[optB88-vdW on rev-vdW-DF2 geometries] bare α-Al2O3(1-102), ordered monolayer of the amine C12H27N (R-NH2 → RNH2*, R = dodecyl) (remark: this kind of calculation missed its lab check): surface density that minimises the energy per molecule, of the two values 2.74 and 4.11 = 4.11 molecules/nm²
[r²SCAN+rVV10 with HSE06 band edges] orthorhombic Sb2Se3 [Pnma], interstitial Ru (remark: a lower state may be missing; less sure for a partly filled d or f shell): transition level ε(+3/+2) measured from the VBM = 0.36 eV, transition level ε(+3/+2) measured down from the CBM = 1.05 eV, transition level ε(+2/-2) measured from the VBM = 0.98 eV, transition level ε(+2/-2) measured down from the CBM = 0.43 eV
[HSE06] zinc-blende GaAs [F-43m], Mg on Ga's site next to O on As's site, in its lowest form at each charge (remark: a charge isn't stable at this strain): CTL (-1/-2) referenced to the valence band edge, cell volume changed hydrostatically by +1.5% = 1.261 eV, defect level (-1/-2) above E_v with +2% biaxial strain in the (001) plane, in the energetically preferred orientation = 1.091 eV, (-1/-2) charge transition level above the VBM at +1% strain under uniaxial stress along [110], most favorable defect orientation = 1.203 eV
[LAK on r²SCAN geometries] amorphous InGaZnO_x (In/Ga/Zn molar ratio 1/4/1), Ga atom (bonded to 6 O; 3.30 Å from the defect) at interstitial H (charge -1; as H on metal; nearest metals Ga at 1.6 Å, Ga at 1.6 Å, Ga at 2.5 Å, Ga at 3.1 Å and Ga at 3.3 Å) (remark: such values missed their lab check; a learned potential made the glass; usually not the lowest form at this charge; includes a lasting rearrangement of the glass): ⁷¹Ga quadrupole coupling constant (C_Q) = -12.3 MHz